Al3Ga2PAs4 in R3m, no. 160 was studied in PET-OMat-S (machine-learned potential), where its E_f equals -0.44 eV/atom. Within PBEsol, Ag2ZrHf in P4mm, no. 99 is found to have an E_f of -0.15 eV/atom. Within PBEsol, SnCdBr6 in R-3, no. 148 is found to have an E_f of -0.81 eV/atom. Co2ZnMnSe4 in P-42m, no. 111 was studied in r2SCAN (remark: doubtful: the cells may be in different spin or electronic states, so their differences needn't come from the stated change), where its E_f equals -0.43 eV/atom. Within PET-OMAD-S (machine-learned potential), CdK4As2 in R-3m, no. 166 is found to have an E_f of -0.39 eV/atom. Within WC, VSr3O4 in P2/c, no. 13 (remark: doubtful: it includes the strain energy of another functional's geometry) is found to have an E_f of -2.43 eV/atom. La2MgSiO6 in C2/m, no. 12 was studied in MS1, where its E_f equals -3.29 eV/atom. Within HSE06+D3(BJ), GaTe in R3m, no. 160 (remark: doubtful: it includes the strain energy of another functional's geometry) is found to have an E_f of -0.38 eV/atom. Measurements on GaTe (C2/m) find a formation enthalpy of -78 kJ/mol (298 K, calorimetry). ZrNbCGa in P-3m1 was studied in SG4, where its E_f equals -0.72 eV/atom. Within MACE-MPA-0 (machine-learned potential), AgZn2GaTe4 in I-42m is found to have an E_f of -0.40 eV/atom. Within LDA, Ca3Sb2S4Te2 in R-3m, no. 166 is found to have an E_f of -1.36 eV/atom. Within HSE06, AuCaSrP in F-43m, no. 216 is found to have an E_f of -0.90 eV/atom. Within PBEsol, InPt4Cd3 in I4/mmm, no. 139 is found to have an E_f of -0.37 eV/atom. In2BaH2 in P-3m1, no. 164 was studied in HSE06, where its E_f equals -0.43 eV/atom. Within SevenNet-l3i5 (machine-learned potential), Sn5Se7 in C2/m, no. 12 is found to have an E_f of -0.37 eV/atom. Within LDA, GaAlRh4Si4 in C2/m, no. 12 (remark: doubtful: it includes the strain energy of another functional's geometry) is found to have an E_f of -0.66 eV/atom. SnIn2Se4 in C2/m, no. 12 was studied in optB88-vdW, where its E_f equals -0.48 eV/atom. In5GaAs3Bi3 in P3m1 was studied in PET-MAD-S 1.6 (machine-learned potential), where its E_f equals -0.17 eV/atom. MgCa2S3 in P-3m1, no. 164 was studied in r2SCAN, where its E_f equals -2.17 eV/atom. ZnBi2Te in R3m was studied in rev-vdW-DF2, where its E_f equals -0.10 eV/atom. Within LDA, Al3InP2SbAs in Amm2, no. 38 is found to have an E_f of -0.32 eV/atom. Within LAK, InB3As2Sb2 in R3m (remark: doubtful: it includes the strain energy of another functional's geometry) is found to have an E_f of 0.25 eV/atom. Al3Ge in Fm-3m, no. 225 was studied in PET-OMat-S (machine-learned potential), where its E_f equals 0.17 eV/atom. Ga2Zr3Ti in Fmm2, no. 42 was studied in HSE06 (remark: doubtful: it includes the strain energy of another functional's geometry), where its E_f equals -0.45 eV/atom.